First-principles data

| compound | symmetry | case | method | remark | result |
|---|---|---|---|---|---|
| ZnSiN2 (zinc silicon nitride) | No. 187 | - | LDA | - | mean atomic volume 11.0 Å3/atom |
| NbFePb2O6 | No. 123 | uniaxial strain ∥ [001]: +2%, transverse dimensions constant | PBE | not the ground state | magnetic moment 0.42 μB/atom |